Computed values

In2TlBr3 in #11; r²SCAN+rVV10; energy above the ground-state hull: 7 meV per atom; energy of cohesion: 2.82 eV/atom; crystallographic density Dx: 5.86 g/cm^3; energy of formation including the spin-orbit interaction: -0.773 eV/atom
CsSb2Se4 in #2; r²SCAN+rVV10; energy above the ground-state hull: 0.0 meV per atom; energy of cohesion: 3.07 eV/atom; crystallographic density Dx: 5.29 g/cm^3; energy of formation including the spin-orbit interaction: -0.609 eV/atom